DFT results

With transition-state theory on r2SCAN+rVV10 (no better than guessing on published processes), we obtain for the initial uptake of (tert-butylimido)tris(dimethylamido)tantalum with no inhibitor on bare Mo(110) versus amorphous SiO2 with 4.1 OH per nm² (precursor at 10 Pa) (remark: this method missed its lab check on sticking probabilities; first steps on ideal surfaces, not a film's selectivity; one patch of a glass that a learned potential made; the slab has a lower form; this approach missed its lab check on selectivity; uptake on Mo(110) may be too high) a base-10 logarithm of the uptake rate on Mo(110) relative to SiO2 at 150 °C of 0.0, a base-10 logarithm of the uptake rate on Mo(110) relative to SiO2 at 250 °C of 0.0 and a base-10 logarithm of the uptake rate on Mo(110) relative to SiO2 at 350 °C of 0.1.